DFT results

| crystal | space group | system | functional | remark | result |
|---|---|---|---|---|---|
| barium hexafluoroantimonate (BaSb₂F₁₂) | P1̄, no. 2 | Si_Sb defect | HSE06 hybrid DFT | further charges may be stable | (0/-) thermodynamic transition level above the valence band edge 2.65 eV; (0/-) thermodynamic transition level below the conduction band edge 4.74 eV |
| 3C-SiC | F-43m | Ge on C's site | r²SCAN with HSE06 band edges | further charges may be stable | (+/0) thermodynamic transition level above the valence band edge 0.67 eV; (+/0) thermodynamic transition level below the conduction band edge 1.56 eV |
| HSe₂Y | Pmn2₁, no. 31 | - | r²SCAN+rVV10 | - | heat of formation -1.4 eV per atom |
| corundum (aluminum(III) oxide) | - | Ge_Al-C_Al complex | HSE06 hybrid DFT | C_Al–Ge_Al(-3) has rearranged away from the named sites; the host may rearrange around C_Al–Ge_Al(-3); C_Al–Ge_Al(-4) can rearrange into a lower defect; C_Al–Ge_Al(-4) has rearranged away from the named sites; the host may rearrange around C_Al–Ge_Al(-4); C_Al–Ge_Al(-4) may not be converged | (3-/4-) thermodynamic transition level above the valence band edge 6.59 eV; (3-/4-) thermodynamic transition level below the conduction band edge 1.51 eV |